Calculated properties

Calculations on Bi1 Ca1 O4 Sb1 (C2/m) (2 + 2 superlattice) with PBEsol yield an enthalpy of formation of -1.84 eV per atom.